DFT results

According to HSE06, an O vacancy near the interface of SiO2 on Si3N4 (5.2 Å into the amorphous SiO2 from interface 2, at a site bonded to 2 Si) (remark: one site in one model; not converged with the cell's size; this method missed its lab check) has a transition level above valence band of amorphous Si3N4 (+2/0) of 0.46 eV, a transition level below conduction band of amorphous Si3N4 (+2/0) of 3.99 eV, a transition level above valence band of amorphous SiO2 (+2/0) of 2.82 eV and a transition level below conduction band of amorphous SiO2 (+2/0) of 4.65 eV.